First-principles data

gold film strained to the in-plane lattice constant of monolayer MoS2, 2 atomic layers; r²SCAN+rVV10; work function, φ 4.96 eV; closest film–substrate contact to S, first film layer 2.41 angstrom; QTAIM (Bader) charge per atom of the first layer 0.07 e; layer-resolved Hirshfeld spin moment per atom of the top layer, absolute value 0.00 Bohr magnetons; Ed − EF of the surface layer -3.52 eV